an isolated pair of neutral P and Kr atoms, lowest electronic state found, spin-unrestricted; scalar-relativistic r²SCAN; net number of unpaired electrons at 3 Å 3; net number of unpaired electrons at 3.25 Å 3; net number of unpaired electrons at 3.5 Å 3
LuRuB4 (space group Pbam), r2SCAN structure, axes c < a < b; PBEsol + Boltzmann transport with a constant mean free path (remark: the same calculation in r2SCAN missed its lab check); ordinary Hall effect (OHE) coefficient in a weak a-axis magnetic field at 295 K (negative for electrons) -6.01 ×10⁻¹⁰ m³/C; weak-field ordinary Hall coefficient at 295 K with the magnetic field along the b axis -7.33 ×10⁻¹⁰ m³/C; ordinary Hall resistivity per unit field ρH/B at 295 K for weak B along c (negative for electron-like conduction) -7.59 ×10⁻¹⁰ m³/C; 295 K ordinary Hall coeff. (low field, avg. over directions, − for electrons, + for holes) -6.98 ×10⁻¹⁰ m³/C
thermal ALD of IrAl on Al/Ir-terminated IrAl(110) from Ir(C2H4)2Cp, then Al(CH3)2Cl, then H2, doses: 10 Pa for 2 s then 100 Pa for 10 s then 100 Pa for 10 s, with 5 s purges; a mean-field microkinetic model on rev-vdW-DF2 (worse than guessing on published processes) (remark: this model missed its lab check; the model has no sink for the precursor's carbon, so any that stays limits growth; self-limited growth, with solid C favoured); net Al GPC at 200 °C 1.9 atoms/nm²; net Ir GPC at 200 °C 1.9 atoms/nm²; net Al GPC at 400 °C 2.7 atoms/nm²; net Ir GPC at 400 °C 2.5 atoms/nm²
an isolated pair of neutral Sc and Ag atoms, lowest electronic state found, head-on collision, by centre-of-mass energy; scalar-relativistic MP2 (remark: not checked against measurements); closest-approach distance at 1000 eV 0.596 Å; closest-approach distance at 3000 eV 0.408 Å
non-crystalline SiO₂ carrying 4.1 Si-CH₃ terminations per nm² of surface, C atom (bonded to H, C and N; one of 2 alike) of intact adsorbed 1,3-dimethylimidazol-2-ylidene, surface coverage 0.69 nm⁻²; r²SCAN on r²SCAN+rVV10 geometries (remark: one small patch, and a learned potential made the glass); ground-state Bader charge of C 0.39 e; final-state partial charge on C from Bader analysis, including the charge of the core hole -0.80 e; Bader electron gain ΔN of the adsorbate in response to core ionization (overestimates the transferred charge) 0.14
fluorosilicate glass (SiOF) with 7% F (modelled as Si36F8O68), one He atom, at one cell's bottleneck, in a ring of 7 Si and 7 O atoms, centred 2.1 Å from the nearest atom of the undisturbed glass, closest contact He to O 2.37 Å, at the transition state; r²SCAN+rVV10 (remark: the glass is a bond-switching model); net atomic charge on He (Bader) -0.01 e; max. glass-atom displacement 0.33 Å; distortion energy of the glass matrix 0.07 eV
non-crystalline Ga-Zn oxide of metal composition Ga:Zn = 2:1, Ga atom (with a share of the trapped electrons; neighbours O at 1.94, 1.97, 1.97 and 2.09 Å; nearest metal Ga at 2.41 Å; 2.52 Å from the defect) at interstitial H (charge -1; as a hydroxyl; nearest metals Ga at 2.5 Å, Ga at 2.5 Å, Zn at 2.9 Å, Ga at 3.0 Å and Ga at 3.2 Å); LAK ΔSCF on r²SCAN geometries (remark: not checked against measurements; a learned potential made the glass; metals trap two of the electrons, and in HSE06 such forms are almost never as stable as charge +1; includes a lasting rearrangement of the glass; without the cell's charged background, about 0.2 eV higher per unit of positive charge); Ga 2p binding energy relative to the average for gallium in the defect-free film -0.41 eV
InAl7N8 (space group Cm), interstitial Ti, an ordered alloy; DD-RSH-CAM (remark: a lower state may be missing; less sure for a partly filled d or f shell; this method missed its lab check); (+4/+3) level relative to the valence band maximum 1.08 eV; (+4/+3) level's depth below the conduction band minimum 4.15 eV; (+3/+2) level relative to the valence band maximum 2.66 eV; (+3/+2) level's depth below the conduction band minimum 2.56 eV; (+2/+1) level relative to the valence band maximum 4.41 eV; (+2/+1) level's depth below the conduction band minimum 0.81 eV